Simulation summary

PET-OMAD-S+D3(BJ) (machine-learned potential) gives boron-site zinc in BAl3As4 (Amm2, #38) (1 out of 4) a ΔE_sub of -1.35 eV.
PW91 predicts that TiW3Ge8 (Pm) has a density of electronic states g(E) within roughly 0.4 eV on either side of the Fermi level of 0.328 states/eV per atom.